Crystal; Symmetry; System; Theory; Remark; Result
HfMo₂NbN₄; Pmm2; -; PBEsol; -; ρ(300 K) 44.3 μΩ-cm
SrZrSO₆; P312; -; r²SCAN+D3(BJ)-ATM; -; atomic volume 13.0 A^3/atom
MAX-phase V₂CGe; -; -; HSE06; -; DOS within ~0.2 eV of EF 0.408 states/eV per atom
Li3Ag3In2Al4Se12; I-4; -; r²SCAN+D3(BJ); -; excess enthalpy over a mechanical mixture of I-4 Ag₃InAl₂Se₆ and I-4 Li₃InAl₂Se₆ -2.304 meV atom⁻¹
Cs₂CaCd₂S₄; C2/m; on the lattice of Cs2CaCd2Se4; B1WC; -; calculated direct band gap 2.778 eV
In₂Al₃As₂Sb₃; R3m; -4.5% biaxial strain in the (0001) plane; r²SCANh; -; calculated direct band gap 1.103 eV
Sr₃Ca₃PbS₈; R-3m; -; SevenNet-0 (machine-learned potential); -; "elastic stiffness coefficient c44 24.14 GPa; Poisson's ratio νH in the Hill approximation 0.285; longitudinal sound velocity vl (polycrystalline) 4.471 km s⁻¹; aggregate shear-wave velocity VS 2.450 km s⁻¹; Debye temperature from elastic constants 270.9 K"
Sc₃Pd₂Au; P4/mmm; -; HSE06; -; calculated band-gap energy 0.00 eV
Pb₂HgS₂Se; P-3m1; -; PBEsol; doubtful: the cell is unstable against strain in DFT; "elastic stiffness coefficient c11 68.34 GPa; elastic stiffness coefficient c12 74.14 GPa; elastic stiffness coefficient c13 51.16 GPa; elastic stiffness coefficient c33 84.12 GPa; elastic stiffness coefficient c44 -4.45 GPa"
In₅AlP₄As₂; P3m1; +2.4% biaxial strain in the (0001) plane; HSE06; -; strain component in the direction normal to (0001) -1.176 %
La₂Ir₂Ni; Immm; +1.5% biaxial strain in the (001) plane; PBEsol; -; atomic volume 20.7 A^3/atom
TaMoAu₂; Cmmm; -; r²SCAN-L; -; "DOS within ~0.2 eV of EF 0.916 states/eV per atom; Fermi velocity averaged over the Fermi surface 4.054 10⁵ m/s"
Zr₄MgSn; I422; -; r²SCAN; -; atomic volume 22.7 A^3/atom
Ni₂B; C2/m; -; SevenNet-0 (machine-learned potential); -; min. optical phonon freq. at Γ (imag. as negative) 149.2 cm^-1
Hf2ZrNbN4; P-6m2; -; r²SCAN; -; DOS within ~0.2 eV of EF 0.357 states/eV per atom
InAuSb₂; Cmmm; -; PET-MAD-S 1.6 (machine-learned potential); without LO-TO splitting; highest-frequency Γ mode without LO–TO splitting 152 cm^-1